Task: estimate the PET-OMat-S (machine-learned potential) result for AlGa3N2As2 (space group #8) (remark: without LO-TO splitting).
Answer: maximum zone-center phonon frequency (no LO-TO splitting) 514 cm⁻¹